DFT results

crystal  case  theory  remark  energy relative to the polar orthorhombic Pca2_1 film [meV per formula unit]
Sn-substituted Pca2₁ ZrO2, 6.25% of cation sites  in-plane lattice fixed to the polar phase's (111) plane at +2% biaxial strain, most stable orientation of this phase, one Zr30Sn2O64 special quasirandom structure  HSE06 on r2SCAN+rVV10 geometries  not checked against measurements  0.0